Calculated properties

a single Hf adatom at an A step (with a square microfacet) of Ru(0001) was studied in RPBE (remark: the same calculation in r2SCAN+rVV10 missed its lab check on metal adatoms), where its E_ads at the step foot (vs. free atom, negative = bound) equals -7.412 eV.